Simulation summary

- In2 Se1 Te1, ultrathin sheet: GGA-PBEsol lattice constant a 4.138 Å, mean distance to the nearest neighbour 2.731 Å, height between the outermost atoms 5.443 Å, mean distance from Se to its 3 nearest neighbours 2.675 Å
- wurtzite ZnTe(10-10) surface, d_slab = 14.8 Å: GGA-PBE (remark: doubtful: it includes the strain energy of another functional's geometry) surface energy 0.21 J/m²; vs expt.: ZnTe (F-43m): surface energy = 0.56 J/m² ((110) face, fracture energy, fracture experiments)
- w-BN(10-10) surface (P63mc), d_slab = 6.6 Å: r²SCAN electron affinity 1.03 eV; vs expt.: BN (cubic, F-43m): electron affinity = -0.3 eV
- Sc1 Y1(11-20) surface (P-6m2), d_slab = 6.9 Å: DFT-LDA computed band gap 0.00 eV
- PbSb2O6-type SrSb2O6 (P-31m), neutral Sb self-interstitial (Sb_i), 27-atom cell, μi = μi(pure element): PBEsol+D3 formation energy 3.08 eV
- Bi1 Mg14 Si1 (Amm2), neutral Mg vacancy (V_Mg) (site 6 of 7), 32-atom simulation cell: r²SCAN density of states within about 0.4 eV of the Fermi level 0.418 states/eV per atom
- SnSSe (Cm): PBE+D3(BJ) formation energy -0.44 eV per atom
- Al6 Mo1 Ti1(010) surface (C2/m), d_slab = 7.6 Å: GGA-PBE surface energy 1.83 J/m²
- C2 Nb1 Si1 (P3m1), neutral C vacancy (V_C) (site 4 of 6), 48-atom cell, μi = μi(pure element): GGA-PBEsol formation energy 0.21 eV
- Ba2 O6 Sn1 Ti1 (Fm-3m), Sn-site Ni (Ni_Sn), 1 out of 4: GGA-PBE computed widest gap near the Fermi level 1.576 eV, computed gap between filled and empty levels 0.081 eV
- Al2 Ga3 In5 Sb10 (Pm): GGA-PBE volume 33.3 Å³ per atom
- Ge5 N8 Si1 (I-4): SevenNet-0 (machine-learned potential) shear modulus (Hill average) 96.90 GPa, Young's modulus (Hill average) 247.8 GPa, elastic constant C11 257.9 GPa, elastic constant C12 146.4 GPa, elastic constant C13 148.2 GPa, elastic constant C33 278.7 GPa
- Al1 N2 Sc1(110) surface (P4/mmm), d_slab = 10.7 Å: HSE electron affinity 1.74 eV
- O2 Si1 (P-1), neutral O vacancy (V_O) (site 2 of 3), O-rich limit, 36-atom supercell: GGA-PBEsol (remark: doubtful) formation energy 5.34 eV
- Nb1 O3 Sr1 (C2/m), O-site P (P_O) (4-fold site), 1 out of 18: DFT-LDA density of states within about 0.4 eV of the Fermi level 0.238 states/eV per atom
- MnFe2NiB2 (Fmm2), Cu substituting for Mn, 1 in 6: GGA-PBEsol lattice constant a 4.176 Å, lattice constant b 7.067 Å, lattice constant c 7.063 Å, mean distance from the doped site to its 15 nearest neighbours 2.470 Å, change in volume per atom -0.086 %
- SnGeSi6O16 (C2): r²SCAN computed widest gap near the Fermi level 4.728 eV, computed gap between filled and empty levels 4.728 eV
- NaH (Fm-3m), (001) surface, 7.2 Å film: r²SCAN computed smallest direct gap 4.852 eV
- ZrNbZn2 (Amm2): GGA-PBE volume 17.7 Å³ per atom
- Al (Fm-3m), (111) surface, 11.5 Å film: r²SCAN work function 4.17 eV; vs expt.: work function = 4.24 eV (fcc, single crystal, (111) face)
- MoReS4 (Pmma), sheet, 1 layer: PBE+D3(BJ) density of states within about 0.2 eV of the Fermi level 0.505 states/eV per atom
- K2TiF6 (P-3m1), (10-10) surface, 9.9 Å film: r²SCAN computed smallest direct gap 5.474 eV
- SC16 GaAs(110) surface, d_slab = 12.2 Å: WC electron affinity 4.26 eV; vs expt.: GaAs (F-43m): electron affinity = 4.07 eV (single crystal, (110) face, photoelectric threshold minus gap)
- Al1 Ga1 N2 (P3m1): GGA-PBEsol formation energy -1.05 eV per atom